Simulation summary

1. PbWS4 [I41/a]: r2SCAN+rVV10 density 5.72 g/cm³, energy above competing phases 188 meV/atom, cohesive energy 4.46 eV/atom
2. Mg2Ta2O5 [C2/m]: r²SCAN density 8.44 g/cm³, energy above competing phases 136 meV/atom, cohesive energy 6.42 eV/atom